Calculated properties

At the r²SCAN level, a tetragonal Sr3SiO5(101) slab (P4/ncc, No. 130) shows an adsorption energy of whole H2 in r2SCAN of -0.15 eV.
According to r²SCAN+rVV10, tetragonal Hg8AlSbSi2Te16 (P-4, No. 81) has a volume of 32.8 Å³ per atom.
At the HSE level, tetragonal Ti2CuAu3In2 (P-4m2, No. 115) shows a density of 11.55 g/cm³ and an energy above competing phases of 43 meV/atom.
According to r²SCAN, cubic ScFeRh2 (Fm-3m, No. 225) has a density of 8.57 g/cm³, an energy above competing phases of 41 meV/atom, a cohesive energy of 5.51 eV/atom and a states at Fermi level of 0.45 per eV per atom.
At the r²SCAN+rVV10 level, Sn4SF6 (R3) shows a density of 4.98 g/cm³, an energy above competing phases of 53 meV/atom and a cohesive energy of 4.03 eV/atom.
According to r²SCAN+D4, AlTiTeSe2Cl (P-3m1) has a net moment of 0.00 μB per atom.
At the HSE level, trigonal Ga3BSe6 (P31m, No. 157) shows a theoretical least direct gap of 1.23 eV.
At the HSE level, BaBe2As2 (P-3m1) shows a theoretical least direct gap of 1.03 eV and a theoretical band gap with spin-orbit coupling of 0.47 eV.
According to r²SCANh, monoclinic Cs2Cd3S5 (C2, No. 5) has an energy of formation of -0.92 eV per atom.
At the HSEsol level, monoclinic Ca8HgGe15O40 (Cm, No. 8) shows an energy of formation of -2.15 eV per atom.
According to r²SCAN+rVV10, orthorhombic MgZn2Cl6 (Pmmn, No. 59) has a shear modulus of 9 GPa and a Young's modulus of 24 GPa.
According to r²SCAN, orthorhombic Hf2N (Pnnm, No. 58) has a density of 13.41 g/cm³, an energy above competing phases of 5 meV/atom, a cohesive energy of 7.19 eV/atom and a states at Fermi level of 0.38 per eV per atom.
At the r²SCAN+rVV10 level, an orthorhombic Y2C2Te(111) slab (Cmcm, No. 63) shows a surface energy of 1.13 J/m².
At the GGA-PBEsol level, 3R-AgNiO2 (R-3m, No. 166) shows a density of 7.43 g/cm³, an energy above competing phases of -20 meV/atom and a states at Fermi level of 0.47 per eV per atom.
According to HSE, orthorhombic Na2S·5H2O (Cmcm, No. 63) has a theoretical least direct gap of 4.64 eV.
According to r²SCAN+rVV10, the (101) surface of AcCuAs2 (P21/m) has a surface energy of 1.01 J/m².